1. Mo(CO)2(NH3) + CO dissociation channel of the isolated Mo(CO)3(NH3) molecule: PBE0-D3(BJ)//ωB97X-D3(BJ) (remark: not checked against measurements; a ground state's spin is unsure) bond dissociation energy at 0 K 2.76 eV
2. reaction SiH4* → SiH3* + H* on Si-terminated CoSi2(111) precovered with 3.6 CO per nm², periodic surface cell of 1.12 square nanometres: optB88-vdW//rev-vdW-DF2 (remark: the same calculation in rev-vdW-DF2 missed its lab check on clean surfaces' barriers) activation barrier from the adsorbed reactant 0.77 eV, reverse activation barrier from the separately adsorbed products 1.13 eV, energy of the transition state relative to the gas-phase reactant 0.42 eV
3. gas-phase reaction Ta(NtBu)H(NMe2)2 → Ta(NtBu)(NMe2) + HNMe2: transition-state theory on ωB97M-V//PBE0-D3(BJ) (remark: not checked against measurements; the saddle lies below the separated products) log10 of the high-pressure rate constant in s⁻¹ (200 °C) -18.3, log10 of the high-pressure rate constant in s⁻¹ (300 °C) -11.9, log10 of the high-pressure rate constant in s⁻¹ (400 °C) -7.4
4. oxygen vacancy near the Al2O3/Si(001) interface, Al2O3/Si(001) interface 1 (upper Si face), 6.7 Å into the a-Al2O3, site coordinated by 3 Al: DFT (r2SCAN) (remark: one site in one model; shallow levels aren't counted; includes a wider rearrangement of the stack; a lower structure may be missing) stable charge with the Fermi level at the VBM of Si 2 e, stable charge with the Fermi level at the CBM of Si 0.00 e
5. CO adlayer on the Ni/Si-terminated NiSi(010) surface (b < a < c), periodic surface cell of 1.16 square nanometres: r2SCAN+rVV10//rev-vdW-DF2 (remark: not checked against measurements) mean adsorption energy per adsorbate (negative if bound) (0.9 per nm²) -1.35 eV, mean adsorption energy per adsorbate (negative if bound) (3.5 per nm²) -1.39 eV, mean adsorption energy per adsorbate (negative if bound) (5.2 per nm²) -1.34 eV, mean adsorption energy per adsorbate (negative if bound) (6.9 per nm²) -1.36 eV, mean adsorption energy per adsorbate (negative if bound) (8.7 per nm²) -1.29 eV, mean adsorption energy per adsorbate (negative if bound) (10.4 per nm²) -1.20 eV
6. the reaction CH2C* → CHC* + H* on Al-terminated RuAl(100): r2SCAN+rVV10//rev-vdW-DF2 (remark: not checked against measurements) reaction energy (each species adsorbed separately) 0.38 eV
7. an isolated pair of neutral Ar and Au atoms, lowest electronic state found, classical scattering by the repulsive part of the potential, Au striking Ar at rest, by laboratory energy: scalar-relativistic r2SCAN (remark: not checked against measurements) nuclear stopping cross section (at 593 eV) 723 eV Å², nuclear stopping cross section (at 1779 eV) 1350 eV Å², nuclear stopping cross section (at 5931 eV) 2490 eV Å², nuclear stopping cross section (at 17792 eV) 3850 eV Å²
8. wurtzite Al0.75Sc0.25N with zirconium substituted on 6.25% of cation sites and a compensating cation-vacancy concentration of 2.08% of cation sites, (0001) thin film under -1% biaxial strain, one quasirandom Al32Sc12Zr3N48 supercell: DFT (r2SCAN) (remark: not checked against measurements) lattice constant a 3.246 Å, lattice constant c 5.004 Å
9. an isolated pair of neutral Cl and Xe atoms, lowest electronic state found, relative to the separate atoms: scalar-relativistic PBE0 (remark: not checked against measurements) interaction energy (2 Å apart) 3.958 eV, interaction energy (2.2 Å apart) 1.606 eV, interaction energy (2.4 Å apart) 0.510 eV, interaction energy (2.6 Å apart) 0.049 eV, interaction energy (2.8 Å apart) -0.108 eV
10. Rh (space group No. 225), under uniaxial tension along [111], all other stress components relaxed: DFT (r2SCAN) (remark: run without spin, though a magnetic state lies lower at the highest stress; past the first instability in r2SCAN) distance between the Rh-Rh neighbours that the load stretches most (at 10% tensile strain) 2.856 Å, distance between the Rh-Rh neighbours that the load stretches most (at 12.5% tensile strain) 2.899 Å, distance between the Rh-Rh neighbours that the load stretches most (at 15% tensile strain) 2.944 Å, distance between the Rh-Rh neighbours that the load stretches most (at 17.5% tensile strain) 2.989 Å, distance between the Rh-Rh neighbours that the load stretches most (at 20% tensile strain) 3.034 Å, distance between the Rh-Rh neighbours that the load stretches most (at 22.5% tensile strain) 3.080 Å
11. the gas-phase dissociative ionization e⁻ + 4-FC6H4NH2 → C6H4F⁺ (SMILES Fc1cc[c]cc1) + NH2 + 2 e⁻, parent molecule: 4-fluoroaniline: PBE0-D3(BJ)//ωB97X-D3(BJ) thermochemical threshold energy at 0 K 12.98 eV
12. CH2CCH* on TiSi2(131) (C54 phase, Si/Ti termination, cell with a < b < c): RPBE//rev-vdW-DF2 (remark: the same calculation in rev-vdW-DF2 missed its lab check) formation energy (against CH4(g) and H2(g)) 3.60 eV
13. N2H4(ad) → NH2NH(ad) + H(ad) on EtCp/Ru(0001) (EtCp precoverage 1.9 × 10¹⁴ cm⁻²), periodic surface cell of 1.59 square nanometres: harmonic transition-state theory on optB88-vdW//rev-vdW-DF2 (remark: the same calculation in rev-vdW-DF2 missed its lab check on clean surfaces' barriers; any barrier to entering the layer is left out) log10 of the reaction probability per collision from the gas (300 °C, if the layer doesn't block it) -0.5
14. bare Mo(110) versus β-Si3N4(0001) with 6.0 OH and 6.0 NH per nm², initial uptake of Mo(CO)6 with no inhibitor, precursor at 10 Pa: transition-state theory on r2SCAN+rVV10 (no better than guessing on published processes) (remark: this method missed its lab check on sticking probabilities; first steps on ideal surfaces, not a film's selectivity; the slab has a lower form; this approach missed its lab check on selectivity; uptake on Mo(110) may be too high) log10 of the uptake rate on Mo(110) over that on hydroxylated Si3N4 (150 °C) 15.2, log10 of the uptake rate on Mo(110) over that on hydroxylated Si3N4 (250 °C) 13.1, log10 of the uptake rate on Mo(110) over that on hydroxylated Si3N4 (350 °C) 11.6
15. 2-atom W cluster on the bare GaN(10-10) surface, lowest-lying isomer found, unreacted with the support: r2SCAN+rVV10 (remark: this method missed its lab check; rests on an intact structure that is metastable against reacting with the surface) binding energy per atom against isolated adatoms (positive if bound) 0.76 eV, energy to detach one atom as an isolated adatom 1.52 eV, energy per atom relative to the bulk metal 3.40 eV, binding energy per atom against free atoms (positive if bound) 4.96 eV
16. gaseous SnBr2, name: tin dibromide: B2GP-PLYP-D3(BJ)//ωB97X-D3(BJ) (remark: not checked against measurements) vertical ionization energy 9.65 eV, adiabatic ionization energy 9.49 eV, vertical electron affinity 1.43 eV, adiabatic electron affinity 1.68 eV, anion vertical detachment energy 1.78 eV
17. bare (001) surface of monoclinic HfO2, etch step CH3Cl(g) → CH3 (on 1 O) + Cl (on 2 Hf) (CH3Cl breaking its C-Cl bond), in-plane supercell area: 1.06 nm2: RPBE//r2SCAN+rVV10 (remark: not checked against measurements; the surface is metastable, as it has a lower form) activation barrier (from the adsorbed state) 1.78 eV, transition-state energy (relative to the separated reactants) 1.71 eV, reverse barrier 2.59 eV
18. gaseous W(CH3O)(OH)Cl2: ωB97M-V//ωB97X-D3(BJ) (remark: strong spin-orbit coupling is left out) energy of the singlet relative to the triplet 15.6 kJ/mol
19. acid dissociation [InF(H2O)5]²⁺ ⇌ [InF(OH)(H2O)4]⁺ + H⁺ in water: r2SCAN-D4/SMD//B3LYP-D4 with 12 explicit outer waters (remark: the same calculation in ωB97M-V/SMD missed its lab check; the method's mean absolute error on like measurements is 2.6 log units) pKa at 25 °C 2.4
20. InGaZnO4 with an amorphous structure, O atom (neighbours Ga at 1.85 Å (which has 4 O), Zn at 1.94 Å (4 O), Ga at 1.95 Å (5 O)), pristine structure from quench run 8, 1 eV line broadening, absolute energy scale set by the measured peak of ZnO: r2SCAN with half a core hole (remark: not checked against measurements; a learned potential made the glass) peak cross-section of the O K-edge absorption (1st of 2 peaks) 1.31 Mb, peak cross-section of the O K-edge absorption (2nd of 2 peaks) 1.17 Mb
21. gas-phase dissociative ionization e⁻ + CH2OMe → CH3OCH⁺ + H + 2 e⁻, parent molecule: methoxymethyl radical: ωB97M-V//ωB97X-D3(BJ) (remark: not checked against measurements) thermochemical threshold energy at 0 K 11.63 eV
22. ScOs3B4 (space group No. 63), at the r2SCAN equilibrium geometry, lattice constants ordered a < c < b: DFT (r2SCAN) ballistic conductance per area (across the (111) plane) 0.309 ×10¹⁵ S/m²
23. gas-phase reaction GaMe2(NHiPr) → GaMe2 + NHiPr: a collision-limit estimate on ωB97M-V//PBE0-D3(BJ) (remark: not checked against measurements) log10 of an upper bound on the high-pressure rate constant in s⁻¹ (200 °C) -20.2, log10 of an upper bound on the high-pressure rate constant in s⁻¹ (300 °C) -13.2, log10 of an upper bound on the high-pressure rate constant in s⁻¹ (400 °C) -8.2
24. amorphous Al2O3 with 7.2×10¹⁴ OH/cm², reaction O-H* + Ru(EtCp)2 → O-Ru(EtCp)* + EtCpH (Ru(EtCp)2 = bis(ethylcyclopentadienyl)ruthenium) at a full inhibitor layer of aniline (bound by aniline + OH* → C6H6N* + H2O; 4.5 per nm²), less one molecule per cell,, 1.11 nm² periodic slab model: ωB97M-V//r2SCAN+rVV10 (remark: not checked against measurements; a surface atom is drawn up, over an unknown barrier; crowded by its periodic images; from a constrained structure, not a true saddle; one patch of a glass that a learned potential made; the slab has a lower form) activation barrier (from the adsorbed state) 4.92 eV
25. OH adsorbed on hydroxylated bixbyite In2O3(111), with 3.4 bridging OH per nm², molecularly adsorbed at 0.56 per nm²: HSE06-D3//r2SCAN+rVV10 (remark: not checked against measurements; a bond of the surface opens) adsorption energy (negative if bound) -0.99 eV
26. amorphous phase of In-Ga-Zn-O with 2:1:2 cation stoichiometry, Ga atom (neighbours O at 1.82, 1.87, 1.91 and 1.96 Å; nearest metal Zn at 2.85 Å; 2.78 Å from the defect) at an O vacancy (charge +2; the missing O was bonded to 1 In and 2 Ga; nearest metals Ga at 2.6 Å, In at 2.7 Å, Ga at 2.8 Å, Zn at 3.3 Å and Ga at 3.3 Å): r2SCAN ΔSCF (remark: not checked against measurements; a learned potential made the glass; without the cell's charged background, about 0.2 eV higher per unit of positive charge) core-level Ga 2p binding-energy shift (relative to its element's mean in the defect-free film) 0.68 eV
27. GaN (P63mc) with Mg on 6.25% of the Ga sites (2.7×10²¹ cm⁻³), periodic array of neutral dopants, at the undoped r2SCAN lattice, no spin-orbit coupling: DFT (r2SCAN) (remark: not checked against measurements) spectral weight kept by the unfolded band (at the Fermi surface) 68 %, share of the band on Mg (at the Fermi surface) 1.9 %, share of the band on the replaced atom before doping (at the Fermi surface) 1.5 %
28. Mo(N(CH3)2)4 adsorbed on Mo(110) precovered with 4.6 H per nm², periodic surface cell of 1.75 square nanometres: RPBE//rev-vdW-DF2 (remark: the same calculation in rev-vdW-DF2 missed its lab check on clean surfaces) adsorption energy (negative if bound) -0.53 eV
29. gaseous 1,3,5-C6H3F3, name: 1,3,5-trifluorobenzene: r2SCAN-D4//ωB97X-D3(BJ) (remark: not checked against measurements; the ion is at best metastable) anion vertical detachment energy 0.56 eV
30. silicon (100) surface, 2×1 dimer reconstruction, with one chlorine atom on each dimer atom, SiCl4 adsorbed, 10 Pa gas pressure, 1.18 nm² cell: transition-state theory on HSE06-D3(BJ)//r2SCAN+rVV10 (remark: not checked against measurements) log10 of the equilibrium fractional coverage by the intact molecule, ignoring reactions (250 °C) -9.0
31. gas-phase reaction SiH3OCH3 → SiHOCH3 + H2: transition-state theory on r2SCAN-D4//PBE0-D3(BJ) with Lindemann falloff (remark: the same calculation in ωB97M-V missed its lab check on main-group rates) log10 of the rate constant in s⁻¹ (300 °C, in 100 Pa of N2) -9.2
32. amorphous TiO2 with 4.1×10¹⁴ OH/cm², reaction [C5H5N]H* + Ru(EtCp)2 → [C5H5N]Ru(EtCp)* + EtCpH (Ru(EtCp)2 = bis(ethylcyclopentadienyl)ruthenium) at a full inhibitor layer of pyridine (bound by pyridine + H* → C5H6N*; 1.4 per nm²), 1.46 nm² periodic slab model: r2SCAN+rVV10 (remark: not checked against measurements; one patch of a glass that a learned potential made; the reference layer relaxed to a lower form) transition-state energy (relative to the separated reactants) 1.65 eV, activation barrier (from the adsorbed state) 2.63 eV, reaction energy (from the separated reactants to the adsorbed products) -0.02 eV, reaction energy (from the separated reactants to the separated products) 0.57 eV